Computed values

According to RPBE, Si substituting for Sc at the Σ5 (310)[001] symmetric tilt grain boundary in L12 Al3Sc (one solute atom per 1.06 nm²) (remark: not checked against measurements) has a min E_seg vs. substitutional solute in bulk Al3Sc (E_seg < 0: segregation favored) of -1.24 eV.
According to RPBE, aluminum substituted for scandium at the coincidence-site-lattice (CSL) interface of Al3Sc(111) and Ru(0001) (one antisite per 0.87 nm² of interface, 3:13 surface-cell match, rotation angle 16.1°, Ru under 2.7% and 2.7% in-plane strain) (remark: not checked against measurements; an idealized interface, with no sites tried inside the Ru) has a min E_seg vs. substitutional solute in bulk Al3Sc (E_seg < 0: segregation favored) of -1.22 eV.